Computed values

According to PBEsol on HSE06 geometries, Ge on Ga's site next to interstitial F in wurtzite GaN (space group P63mc) (charge +1, spin 1/2, about C1 symmetry, nucleus: Ga with 4 N at 1.94 to 1.96 Å, 1.95 Å from the atom with the most spin) (remark: this charge is never the stable one; the isotropic part lacks core polarization) has an isotropic ⁶⁹Ga hyperfine coupling a of -62.5 MHz and an axial ⁶⁹Ga hyperfine coupling b (A∥ = a + 2b) of -1.32 MHz.